Computed values

polar orthorhombic (Pca21) ZrO2 with Mg on 3.12% of the cation sites and compensating vacancies on 1.56% of the O sites, clamped to the polar phase's (111) plane at 0% biaxial strain, in its own lowest orientation, one quasi-random Zr31MgO63 cell
functional: r²SCAN+rVV10
remark: not checked against measurements
shortest lattice parameter of the pseudocubic cell: 5.064 Å
second-longest pseudocubic lattice parameter: 5.091 Å
longest pseudocubic lattice constant: 5.264 Å